| Formula | Space group | Theory | Splitting of the top two valence bands [eV] |
|---|---|---|---|
| C14H10N2O | #4 | r2SCAN+rVV10 | 0.00 |
| barium calcium molybdenum nitride BaCa2MoN4 | #61 | r2SCAN meta-GGA | 0.00 |
| sodium cadmium silicide Na6CdSi2 | #12 | r2SCAN meta-GGA | 0.33 |
| C17H14N2O3 | #2 | r2SCAN+rVV10 | 0.28 |
| monoclinic BaSi2O5 | - | r2SCAN meta-GGA | 0.00 |
| C16H16NO2Ru | #2 | r2SCAN+rVV10 | 0.77 |
| strontium aluminum selenide SrAl4Se7 | #31 | r2SCAN+rVV10 | 0.00 |
| C7H7BrO | #4 | r2SCAN+rVV10 | 0.00 |
| SrCu2GeS4 | I-42m | r2SCAN meta-GGA | 0.71 |
| calcium tin iodide Ca2SnI6 | #162 | r2SCAN+rVV10 | 1.09 |
| thallium tantalum tungsten oxide TlTaWO6 | #46 | r2SCAN meta-GGA | 0.00 |
| C16H22Br2N2 | P-1 | r2SCAN+rVV10 | 0.02 |
| sodium calcium bismuth hydride Na2CaBiH | #123 | r2SCAN meta-GGA | 0.00 |
| C16H24CdN8O8 | #2 | r2SCAN+rVV10 | 0.07 |
| CsLiHgS2 | Cmme | r2SCAN+rVV10 | 0.00 |
| Na2TiO2S | #15 | r2SCAN meta-GGA | 0.11 |